Computed values

At the DFT-r2SCAN level, a nanosheet of HfTiS2Se2 (biaxial strain ε∥ = -1.6%) shows an ionization energy of 5.7 eV.
According to DFT-PBE, Li2GeTeO6 (R3, No. 146) (+2% (0001) biaxial strain) has a me* of 0.57 m_0.